Simulation summary

GaInPSb in No. 24 / DFT-PBEsol / E_form -0.14 eV/atom
AlSb (aluminum antimonide) in No. 216, 3 GPa / DFT-r2SCAN / length of lattice vector a 6.085 Å / mass per unit volume 4.385 g/cc / mean nearest-neighbour distance 2.635 Å / minimum first-shell distance around Al 2.635 Å / longest center-to-vertex distance in the Al coordination polyhedron 2.635 Å / volume change -4.713 %; vs experimental value: AlSb (F-43m) at ambient pressure: a = 6.1 Å (298 K), density = 4.26 g/cm³ (300 K)
B1 calcium telluride / DFT-PBEsol / Hill-averaged Poisson ratio 0.240 / longitudinal sound speed in the polycrystalline material 4.092 km/s / polycrystalline transverse sound velocity 2.394 km/s / Debye temperature from elastic constants 251.2 K
Nb4Cu3 in P6/mmm / DFT-PBEsol / wavenumber of the lowest-lying optical phonon at the Brillouin zone centre (negative if imaginary) 107.5 cm⁻¹
NbAu4 in No. 87, -0.8% [001] uniaxial strain / DFT-r2SCAN / length of lattice vector a 6.430 Å / cell parameter along the c axis 4.204 Å / mass per unit volume 16.83 g/cc / mean nearest-neighbour distance 2.854 Å / minimum first-shell distance around Au 2.852 Å / longest center-to-vertex distance in the Au coordination polyhedron 2.964 Å
V4Ir6AlIn in I4/mmm / SCAN (remark: doubtful: it includes the strain energy of another functional's geometry) / energy relative to the composition-weighted average of V2Ir3Al and V2Ir3In in their P4/mmm forms 41.68 meV per atom
RbKPdCl4 in No. 47 / DFT-PBEsol / compression modulus 14 GPa
TiTa5 in No. 12 / DFT-r2SCAN / electronic DOS in a window of about ±0.2 eV centered on the Fermi energy 1.427 states/eV per atom